Simulation summary

According to DFT (r2SCAN), the 180° domain wall on (31-40) in wurtzite AlN (an IDB* with a kink every 3½ cells, whose step moves those kinks, at -3% biaxial strain across the polar axis) (remark: not checked against measurements) has a γDW of 310.6 mJ/m², an energy barrier for domain-wall motion by one step, per unit area of 200.8 mJ/m² and a ΔP between the adjacent domains of 298.6 μC/cm2.
According to LDA on r²SCAN+rVV10 geometries, the (010) 180° domain wall in orthorhombic Pca21 Hf₀.₅Zr₀.₅O₂ (with the tetragonal pattern reversed and the polar layers shifted by half a cell, cations ordered in planes that alternate along a) (remark: not checked against measurements) has a γDW of 363.2 mJ/m² and a domain-wall migration barrier for a one-step shift of the whole wall, with O staying in its cation tetrahedron of 334.3 mJ/m².
At the r²SCAN+rVV10 level, the (110) 180° DW in the tetragonal phase of PbTiO₃ (held at its room-temperature lattice) (remark: not checked against measurements) shows a γDW of 170.3 mJ/m², an energy barrier for domain-wall motion by one step, per unit area of 71.4 mJ/m², a ΔP between the adjacent domains of 183.5 μC/cm2, an expansion across the domain wall of 0 pm and a largest Bloch-like polar displacement in the wall of 0.07 Å.
According to HSE06 on r²SCAN+rVV10 geometries, a 180° ferroelectric domain wall lying in the (21-30) plane of wurtzite AlP (an IDB* with a kink every 2½ cells, whose step moves those kinks, at -3% biaxial strain across the polar axis) (remark: not checked against measurements) has a γDW of 279.8 mJ/m² and an energy barrier for domain-wall motion by one step, per unit area of 195.1 mJ/m².
According to DFT-PBEsol, the (100) 180° domain wall in orthorhombic Pca21 ZrO₂ (with the tetragonal pattern kept and the polar layers in register) (remark: not checked against measurements) has a γDW of 188.4 mJ/m², a domain-wall migration barrier for a one-step move of the whole wall, oxygen crossing the cation plane of 802.1 mJ/m² and a ΔP across the domain wall (oxygen crossing the cation plane) of 132.6 μC/cm2.
At the DFT (r2SCAN) level, a 180° ferroelectric domain wall lying in the (11-20) plane of wurtzite BeO (the armchair inversion boundary, at -4% biaxial strain across the polar axis) (remark: not checked against measurements) shows a γDW of 293.1 mJ/m², an energy barrier for domain-wall motion by one step, per unit area of 382.0 mJ/m² and a ΔP between the adjacent domains of 274.1 μC/cm2.
According to LDA on r²SCAN+rVV10 geometries, the (100) 180° domain wall in orthorhombic Pca21 HfO₂ (with the tetragonal pattern reversed and the polar layers shifted by half a cell) (remark: not checked against measurements) has a γDW of 829 mJ/m² and a domain-wall migration barrier for a one-step shift of the whole wall, with O staying in its cation tetrahedron of 287.3 mJ/m².
At the RPA@r²SCAN on r²SCAN+rVV10 geometries level, the 180° domain wall on (10-10) in wurtzite LiI (the zigzag inversion boundary IDB*) (remark: not checked against measurements; in a short cell, with convergence untested) shows a γDW of 28 mJ/m² and an energy barrier for domain-wall motion by one step, per unit area of 61.0 mJ/m².
According to LDA on r²SCAN+rVV10 geometries, a 180° ferroelectric domain wall lying in the (11-20) plane of wurtzite MgSe (the armchair inversion boundary, at -3% biaxial strain across the polar axis) (remark: not checked against measurements) has a γDW of 123.7 mJ/m² and an energy barrier for domain-wall motion by one step, per unit area of 127.5 mJ/m².
At the r²SCAN+rVV10 level, the 180° domain wall on (11-20) in wurtzite CdSe (the armchair inversion boundary, at +3% biaxial strain across the polar axis) (remark: not checked against measurements) shows a γDW of 93.1 mJ/m², an energy barrier for domain-wall motion by one step, per unit area of 69.6 mJ/m², an activationless field for motion of the whole domain wall at 0 K of 15 MV/cm and a ΔP between the adjacent domains of 88.8 μC/cm2.
According to r²SCAN+rVV10, a 180° ferroelectric domain wall lying in the (31-40) plane of wurtzite ZnO (an IDB* with a kink every 3½ cells, whose step moves those kinks, at +5% biaxial strain across the polar axis) (remark: not checked against measurements) has a γDW of 125.2 mJ/m², an energy barrier for domain-wall motion by one step, per unit area of 22.4 mJ/m², an activationless field for motion of the whole domain wall at 0 K of 6.5 MV/cm and a ΔP between the adjacent domains of 122.4 μC/cm2.
According to LDA on r²SCAN+rVV10 geometries, the (100) 180° DW in the tetragonal phase of BaTiO₃ (at -0.5% biaxial strain across the polar axis) (remark: not checked against measurements) has a γDW of 13.7 mJ/m².
According to DFT (r2SCAN), a 180° ferroelectric domain wall lying in the (11-20) plane of wurtzite MgS (the armchair inversion boundary) (remark: not checked against measurements) has a γDW of 97.1 mJ/m², an energy barrier for domain-wall motion by one step, per unit area of 104.1 mJ/m² and a ΔP between the adjacent domains of 108.9 μC/cm2.
According to r²SCAN+rVV10, a 180° ferroelectric domain wall lying in the (21-30) plane of wurtzite GaP (an IDB* with a kink every 2½ cells, whose step moves those kinks) (remark: not checked against measurements) has a γDW of 306.8 mJ/m², an energy barrier for domain-wall motion by one step, per unit area of 196.0 mJ/m², an activationless field for motion of the whole domain wall at 0 K of 32 MV/cm and a ΔP between the adjacent domains of 189.3 μC/cm2.
According to LDA on r²SCAN+rVV10 geometries, a 180° ferroelectric domain wall lying in the (11-20) plane of wurtzite GaN (the armchair inversion boundary, at -4% biaxial strain across the polar axis) (remark: not checked against measurements) has a γDW of 514 mJ/m² and an energy barrier for domain-wall motion by one step, per unit area of 459.1 mJ/m².
According to HSE06 on r²SCAN+rVV10 geometries, a 180° ferroelectric domain wall lying in the (11-20) plane of wurtzite CdS (the armchair inversion boundary) (remark: not checked against measurements) has a γDW of 109.6 mJ/m² and an energy barrier for domain-wall motion by one step, per unit area of 95.2 mJ/m².